Computed values

crystal  system  method  lowest optical phonon frequency at Γ (imaginary shown as negative) [cm^-1]
Ge₂PBr  2D slab, biaxial strain ε∥ = +2%  PBEsol  40.66